When one impact of a neutral 5 eV Cl atom on clean Si(100)-p(2×2) (buckled dimers) + 13.5 F/nm² (θ = 0°, aim point 0.1 Å from the topmost Si atom, impact parameters 1.30 Å to F at 0.8 Å above the top and 1.50 Å to F at 0.6 Å above the top, T = 0 K, depth positive below the host's topmost atom and negative above) is calculated with r²SCAN molecular dynamics (remark: one trajectory, not a mean), the distance from the projectile to its nearest atom (at 116.3 fs) is 2.54 Å, the distance from the projectile to its nearest atom (at 158.7 fs) is 2.03 Å, the distance from the projectile to its nearest atom (at 201.5 fs) is 2.14 Å and the distance from the projectile to its nearest atom (at 242.1 fs) is 2.20 Å. We ran r²SCAN molecular dynamics on one impact of a neutral 50 eV Ar atom on fluorinated m-HfO2(-111) slab with F coverage of 18.3 nm⁻² (incident along the surface normal, aim point 0.1 Å from the topmost Hf, trajectory 0.54 Å from F (1.8 Å above the top) and 0.10 Å from a top Hf, T = 0 K, depth measured down from the topmost host atom (negative above)) (remark: one trajectory, not a mean) and found that its distance from the projectile to its nearest atom (at 27.5 fs) is 1.97 Å, its distance from the projectile to its nearest atom (at 38.2 fs) is 2.00 Å, its distance from the projectile to its nearest atom (at 70.2 fs) is 2.49 Å, its distance from the projectile to its nearest atom (at 100.7 fs) is 3.18 Å, its distance from the projectile to its nearest atom (at 121.2 fs) is 3.01 Å and its distance from the projectile to its nearest atom (at 152 fs) is 3.67 Å. We ran r²SCAN molecular dynamics on one impact of a neutral 25 eV Ar atom on trimethylsilylated amorphous SiO2 (2.1 OSiMe3 and 2.1 OH per nm²) (θ = 0°, aim point 0.1 Å from the topmost Si atom, impact parameters 1.55 Å to H at 1.8 Å above the top and 1.67 Å to H at 1.9 Å above the top, T = 0 K, depth positive below the host's topmost atom and negative above) (remark: one trajectory, not a mean; a learned potential made the glass) and found that its distance from the projectile to its nearest atom (at 49.1 fs) is 2.20 Å, its distance from the projectile to its nearest atom (at 72.6 fs) is 2.75 Å, its distance from the projectile to its nearest atom (at 94.1 fs) is 3.00 Å and its distance from the projectile to its nearest atom (at 115.6 fs) is 3.25 Å.